Simulation summary

Task: estimate the HSE12s result for a neutral native Y interstitial in Ga<sub>4</sub>CuPt<sub>3</sub>Y<sub>2</sub> in P-4m2, tetragonal (supercell of 30 atoms).
Answer: density of electronic states g(E) within roughly 0.4 eV on either side of the Fermi level 0.391 states/eV per atom

Q: What does PET-OMat-S (machine-learned potential) give for Ni<sub>6</sub>Nb<sub>2</sub>Ta<sub>5</sub> in R-3m, rhombohedral?
A: The bulk elastic modulus is 197 GPa.

Task: estimate the HSE result for the (110) facet of AgAuYMg in F-43m, cubic (9.7 Å thick film) (remark: doubtful).
Answer: density of electronic states g(E) within roughly 0.2 eV on either side of the Fermi level 0.618 states/eV per atom

Q: What does GGA-PBEsol give for a neutral C interstitial in Y<sub>8</sub>PSe<sub>4</sub>S<sub>3</sub> in R-3m, rhombohedral (supercell of 32 atoms)?
A: The density of electronic states g(E) within roughly 0.4 eV on either side of the Fermi level is 0.367 states/eV per atom.

Q: What does GGA-PBEsol give for Co<sub>17</sub>Sb in Amm2, orthorhombic (dopants on nearby sites)?
A: The density of electronic states g(E) within roughly 0.4 eV on either side of the Fermi level is 0.994 states/eV per atom, the spin polarization P close to the Fermi level is -44.04 %, the total spin magnetic moment of the cell is 50.56 μB, the largest on-site spin moment is 1.680 μB and the binding energy E<sub>b</sub> of the defect pair (negative for attraction) is 0.787 eV.

Task: estimate the r2SCAN+SOC result for the (001) facet of In<sub>5</sub>Ir<sub>2</sub> in C2/c, monoclinic (3.8 Å thick film) (remark: doubtful: it includes the strain energy of another functional's geometry).
Answer: E<sub>surf</sub> 0.97 J/m^2

Task: estimate the r²SCAN result for SrCaZrPbO₆ in R3, #146.
Answer: static relative permittivity 21.6

Q: What does MACE-MPA-0 (machine-learned potential) give for O incorporated on the N sublattice (site 3 of 3) in Nb<sub>2</sub>Ti<sub>4</sub>CN<sub>5</sub> in C2/m, monoclinic (site fraction 1/15)?
A: The substitution energy E<sub>sub</sub> is -1.41 eV.